Formula, Space group, Case, Method, Remark, Result
SrHf0.5Ru0.5O3, I4/mcm, random alloy, r2SCAN, "The cell didn't keep the structure that is given, since the atoms of one kind of site moved 0.26 Å together, so its values are those of a distorted form", mean absolute spin magnetic moment within Ru atomic spheres 1.13 Bohr magnetons; mean absolute spin magnetic moment within O atomic spheres 0.08 Bohr magnetons
Gd0.625Y0.375VO3, Pnma, random alloy, r²SCAN+U, -, mean absolute spin magnetic moment within Gd atomic spheres 6.83 Bohr magnetons; mean absolute spin magnetic moment within V atomic spheres 1.52 Bohr magnetons
Lu0.5Y0.5VO3, Pnma, random alloy, r²SCAN+U, -, mean absolute spin magnetic moment within V atomic spheres 1.52 Bohr magnetons
La2Sb0.25Bi0.75, I4/mmm, random alloy, r²SCAN+rVV10, -, mean absolute spin magnetic moment within La atomic spheres 0.23 Bohr magnetons
Sr1.833Ba0.167Ti6O13, C2/m, random alloy, r²SCAN+U, -, mean absolute spin magnetic moment within Ti atomic spheres 0.16 Bohr magnetons
Co1.5Rh0.5MnAl, Fm-3m, random alloy, r2SCAN, -, mean absolute spin magnetic moment within Co atomic spheres 0.99 Bohr magnetons; mean absolute spin magnetic moment within Rh atomic spheres 0.13 Bohr magnetons; mean absolute spin magnetic moment within Mn atomic spheres 3.08 Bohr magnetons; mean absolute spin magnetic moment within Al atomic spheres 0.09 Bohr magnetons
Ti3Si0.5As0.5, P42/n, random alloy, r2SCAN, -, mean absolute spin magnetic moment within Ti atomic spheres 0.29 Bohr magnetons
LaNi0.5Fe0.5O3, R-3c, random alloy, r²SCAN+U, "The cell didn't keep the structure that is given, since the atoms of one kind of site moved 0.15 Å together, so its values are those of a distorted form; One of its two starts of the spins gave no result, and may have been far lower, so its energies are only upper limits", mean absolute spin magnetic moment within Fe atomic spheres 3.80 Bohr magnetons; mean absolute spin magnetic moment within Ni atomic spheres 1.40 Bohr magnetons; mean absolute spin magnetic moment within O atomic spheres 0.08 Bohr magnetons
Ca(V0.625Al0.375)2O4, Pnma, random alloy, r²SCAN+U, -, mean absolute spin magnetic moment within V atomic spheres 1.50 Bohr magnetons
YV0.375Al0.625O3, Pnma, random alloy, r²SCAN+U, -, mean absolute spin magnetic moment within V atomic spheres 1.49 Bohr magnetons
CaV0.625Sn0.375O3, Pnma, random alloy, r²SCAN+U, -, mean absolute spin magnetic moment within V atomic spheres 0.78 Bohr magnetons
Lu0.75Gd0.25TaO4, P2/c, random alloy, r2SCAN, -, mean absolute spin magnetic moment within Gd atomic spheres 6.86 Bohr magnetons
Mn0.25Co0.75Sn2, I4/mcm, random alloy, r2SCAN, -, mean absolute spin magnetic moment within Co atomic spheres 0.92 Bohr magnetons; mean absolute spin magnetic moment within Mn atomic spheres 3.38 Bohr magnetons
(Y0.75Gd0.25)2O3, Ia-3, random alloy, r2SCAN, -, mean absolute spin magnetic moment within Gd atomic spheres 6.85 Bohr magnetons
Sr3V0.5Ru1.5O7, I4/mmm, random alloy, r²SCAN+U, -, mean absolute spin magnetic moment within Ru atomic spheres 1.10 Bohr magnetons; mean absolute spin magnetic moment within V atomic spheres 0.75 Bohr magnetons; mean absolute spin magnetic moment within O atomic spheres 0.11 Bohr magnetons
(Co0.25Fe0.75)2B, I4/mcm, random alloy, r2SCAN, -, mean absolute spin magnetic moment within Fe atomic spheres 2.45 Bohr magnetons; mean absolute spin magnetic moment within Co atomic spheres 1.50 Bohr magnetons; mean absolute spin magnetic moment within B atomic spheres 0.14 Bohr magnetons
(V0.25Rh0.75)2O3, R-3c, random alloy, r²SCAN+U, -, mean absolute spin magnetic moment within V atomic spheres 1.48 Bohr magnetons
Mn0.75Fe0.25CoP, Pnma, random alloy, r2SCAN, -, mean absolute spin magnetic moment within Mn atomic spheres 3.13 Bohr magnetons; mean absolute spin magnetic moment within Fe atomic spheres 2.46 Bohr magnetons; mean absolute spin magnetic moment within Co atomic spheres 0.13 Bohr magnetons; mean absolute spin magnetic moment within P atomic spheres 0.06 Bohr magnetons
Fe0.25Ti0.75Pt3, Pm-3m, random alloy, r2SCAN, -, mean absolute spin magnetic moment within Fe atomic spheres 3.63 Bohr magnetons; mean absolute spin magnetic moment within Pt atomic spheres 0.05 Bohr magnetons
Cr0.75Fe0.25B4, Pnnm, random alloy, r2SCAN, -, mean absolute spin magnetic moment within Cr atomic spheres 0.13 Bohr magnetons; mean absolute spin magnetic moment within Fe atomic spheres 0.21 Bohr magnetons
LaV0.75Ti0.25O3, Pnma, random alloy, r²SCAN+U, -, mean absolute spin magnetic moment within Ti atomic spheres 0.07 Bohr magnetons; mean absolute spin magnetic moment within V atomic spheres 1.66 Bohr magnetons
Cr0.75Mn0.25As, P63/mmc, random alloy, r2SCAN, -, mean absolute spin magnetic moment within Cr atomic spheres 3.10 Bohr magnetons; mean absolute spin magnetic moment within Mn atomic spheres 3.78 Bohr magnetons; mean absolute spin magnetic moment within As atomic spheres 0.21 Bohr magnetons
Ba(Ru0.75Cr0.25)2As2, I4/mmm, random alloy, r2SCAN, -, mean absolute spin magnetic moment within Cr atomic spheres 3.05 Bohr magnetons; mean absolute spin magnetic moment within Ru atomic spheres 0.08 Bohr magnetons
Hf0.938Mo0.062O2, P21/c, random alloy, r2SCAN, -, mean absolute spin magnetic moment within Mo atomic spheres 1.08 Bohr magnetons
Lu0.875Gd0.125TaO4, P2/c, random alloy, r2SCAN, -, mean absolute spin magnetic moment within Gd atomic spheres 6.86 Bohr magnetons
MnCo0.25Ni0.75Si, Pnma, random alloy, r2SCAN, -, mean absolute spin magnetic moment within Mn atomic spheres 3.18 Bohr magnetons; mean absolute spin magnetic moment within Ni atomic spheres 0.12 Bohr magnetons; mean absolute spin magnetic moment within Co atomic spheres 0.67 Bohr magnetons; mean absolute spin magnetic moment within Si atomic spheres 0.11 Bohr magnetons
Sn0.857W0.143S2, P-3m1, random alloy, r²SCAN+rVV10, -, mean absolute spin magnetic moment within W atomic spheres 0.34 Bohr magnetons
CoRhMnGe, Fm-3m, random alloy, r2SCAN, -, mean absolute spin magnetic moment within Rh atomic spheres 0.31 Bohr magnetons; mean absolute spin magnetic moment within Co atomic spheres 1.33 Bohr magnetons; mean absolute spin magnetic moment within Mn atomic spheres 3.52 Bohr magnetons
CoRhSi, Pnma, random alloy, r2SCAN, -, mean absolute spin magnetic moment within Co atomic spheres 1.23 Bohr magnetons; mean absolute spin magnetic moment within Rh atomic spheres 0.10 Bohr magnetons
Co0.254Rh0.746, Fm-3m, random alloy, r2SCAN, -, mean absolute spin magnetic moment within Rh atomic spheres 0.38 Bohr magnetons; mean absolute spin magnetic moment within Co atomic spheres 2.21 Bohr magnetons
LuV0.5Fe0.5O3, Pnma, random alloy, r²SCAN+U, -, mean absolute spin magnetic moment within Fe atomic spheres 3.93 Bohr magnetons; mean absolute spin magnetic moment within V atomic spheres 1.44 Bohr magnetons
Cr0.75V0.25B, Cmcm, random alloy, r2SCAN, -, mean absolute spin magnetic moment within Cr atomic spheres 0.32 Bohr magnetons